HSE06 gives the point defect Ar_i in w-InN a distance from the Ar atom to its nearest neighbour, In (charge 0) of 2.51 Å.